We ran PBEsol on the band of the symmetric C-H stretch of CH3 bonded to C (one mode per cell) at the reacting site after the step O-H* + Hf(MeCp)2Me(OMe) → O-Hf(MeCp)Me(OMe)* + MeCpH on α-cristobalite SiO2(101) slab bearing 4.9 single silanols (≡Si-OH) per square nanometer of surface (cell area 1.6 nm²) (remark: such values missed their lab check in r2SCAN+rVV10; the product may have lower forms) and found that its harmonic wavenumber is 2948 cm-1.
We ran PBEsol on the band of the twist of CH2 bonded to two C (mixed with the wag of CH2 bonded to C and Ir; the higher in wavenumber of 2 such; one mode per cell) at the reacting site after the step Ru(EtCp)2 → C14H17Ru* + H* (Ru(EtCp)2 dissociates at a C-H bond of an ethyl's CH3) on bare Ir(111) (1.0 nm² cell) (remark: such values missed their lab check in r2SCAN+rVV10; the product may have lower forms) and found that its harmonic wavenumber is 1166 cm-1.
We ran r2SCAN+rVV10 on the band of the Mo-Cl stretch of Cl bonded to Mo (mixed with the skeletal bend at Mo bonded to Cl, two O and S; one mode per cell) at the reacting site after the step S-H* + MoO2Cl2 → S-MoO2Cl* + HCl on Ge(100)-(2×1), with one SH and one H on each dimer, and every SH on the same side of the row (1.3 nm² cell) (remark: the product may have lower forms) and found that its harmonic wavenumber is 417 cm-1 and its harmonic wavenumber with D in place of H is 419 cm-1.
When the band of the O-H stretch of hydrogen-bonded OH bonded to In and Zn (one mode per cell) at the reacting site after the step O-H* + O-AlMe2* → (O)2AlMe* + CH4 (earlier: AlMe3 monomer binds at O-H and loses Me as CH4) on amorphous InGaZnO4 with 6.9 OH/nm² (cell area 1.2 nm²) is calculated with PBEsol (remark: such values missed their lab check in r2SCAN+rVV10; one small patch, and a learned potential made the glass; another conformer than in r2SCAN+rVV10; the product may have lower forms), the harmonic wavenumber is 3389 cm-1.
When a gain peak (mostly the symmetric C-H stretch of CH3 bonded to N) in the infrared difference spectrum (after less before, reacting groups only, field normal to the surface, 20 cm-1 line width) of the step SiMe3(NMe2) → SiMe3* + NMe2* on m-ZrO2(-111) surface without adsorbates (cell area 1.3 nm²) is calculated with r2SCAN+rVV10 (remark: such values missed their lab check in r2SCAN+rVV10; the product may have lower forms), the harmonic wavenumber is 2939 cm-1.
When the band of the antisymmetric N-H stretch of weakly hydrogen-bonded NH2 bonded to Si (7 modes per cell) at the reacting site before the step N-H* + HfI4 → N-HfI3* + HI on β-Si3N4(0001) with 6.0 NH2/nm² and 6.0 NH/nm² (cell area 1.5 nm²) is calculated with rev-vdW-DF2 (remark: such values missed their lab check in r2SCAN+rVV10), the harmonic wavenumber (intensity-weighted mean) is 3491 cm-1.
When the band of the bend of SiH bonded to four Mo (the lower in wavenumber of 2 such; one mode per cell) at the reacting site after the step SiH3* → SiH2* + H* (earlier: SiH4 dissociates at its bond to H) on bare molybdenum (110) substrate (cell area 1.1 nm²) is calculated with rev-vdW-DF2 (remark: such values missed their lab check in r2SCAN+rVV10; the product may have lower forms), the harmonic wavenumber is 436 cm-1.
When the band of the rock of CH3 bonded to Si (the highest in wavenumber of 3 such; 3 modes per cell) at the reacting site after the step SiMe3(NMe2) → SiMe3* + NMe2* on bare GaAs(110) surface with no adsorbates (cell area 1.4 nm²) is calculated with PBEsol (remark: the product may have lower forms), the harmonic wavenumber (intensity-weighted mean) is 814 cm-1.
When the band of the O-H stretch of OH bonded to two Hf (one mode per cell) at the reacting site before the step O-H* + (O)2HfCl2* → (O)3HfCl* + HCl (earlier: HfCl4 binds at O-H and loses Cl as HCl, then the grafted group loses Cl as HCl to another O-H; one surface proton had also moved) on hydroxylated m-HfO2(001) with 7.6 bridging OH/nm² (cell area 1.1 nm²) is calculated with rev-vdW-DF2 (remark: such values missed their lab check in r2SCAN+rVV10), the harmonic wavenumber is 3687 cm-1.
We ran PBEsol on the band of the bend of CH bonded to two C and Ru (the 5th highest in wavenumber of 5 such; one mode per cell) at the reacting site after the step Si-H* + Ru(EtCp)(dmpd) → Si-Ru(EtCp)* + Hdmpd (dmpd = 2,4-dimethylpentadienyl) on H/Si(100)-(2×1) at 1 ML coverage (one H on each dimerized Si) (cell area 1.2 nm²) (remark: the product may have lower forms) and found that its harmonic wavenumber is 780 cm-1.
We ran PBEsol at r2SCAN's lattice on the complex formed by interstitial hydrogen and a nitrogen substitutional on phosphorus in zinc-blende InP (F-43m, no. 216) (charge 0, C3v symmetry, local vibrational mode: the 2nd highest of 4, a bend or wag of H across its bond to N, 2-fold degenerate) and found that its harmonic wavenumber (64-site cell, one k-point) is 833 cm-1.
We ran r2SCAN+rVV10 on the band of the C-H stretch of CH3 bonded to Al and Ru (the higher in wavenumber of 2 such; one mode per cell) at the reacting site after the step AlMe3 → AlMe2* + Me* on p(2×2)-O on Ru(0001) at a quarter monolayer in hcp hollows (cell area 1.0 nm²) (remark: such values missed their lab check in r2SCAN+rVV10; the product may have lower forms) and found that its harmonic wavenumber is 2993 cm-1, its anharmonic wavenumber (Morse estimate) is 2862 cm-1 and its harmonic wavenumber with D in place of H is 2183 cm-1.
When the band of the C-H stretch of CH3 bonded to N (the highest in wavenumber of 3 such; one mode per cell) at the reacting site after the step SiMe3(NMe2) → SiMe3* + NMe2* on bare hexagonal La2O3(0001) (cell area 1.2 nm²) is calculated with rev-vdW-DF2 (remark: such values missed their lab check in r2SCAN+rVV10; the product may have lower forms), the harmonic wavenumber is 2904 cm-1.
When a silicon substitutional on tin in rutile SnO2 (P4_2/mnm, no. 136) (charge 0, D2h symmetry, local vibrational mode: the 3rd highest of 3, in a phonon gap) is calculated with HSE06 at r2SCAN's lattice (remark: its lab check passed, but had no case like this; may lie within the host's longitudinal optical band), the harmonic wavenumber is 392 cm-1.
We ran RPBE at r2SCAN's lattice on the complex formed by interstitial hydrogen and a fluorine substitutional on oxygen in B1 MgO (charge 0, C3v symmetry, local vibrational mode: the 2nd highest of 2) and found that its harmonic wavenumber is 1339 cm-1.
We ran HSE06 at r2SCAN's lattice on the complex formed by a phosphorus substitutional on silicon and a nitrogen substitutional on carbon in 4H-SiC (4H polytype, charge 0, Cs symmetry, local vibrational mode: the 3rd highest of 3, mostly of atoms other than the defect's P and N, in a phonon gap) (remark: its lab check passed, but had no case like this) and found that its harmonic wavenumber is 687 cm-1.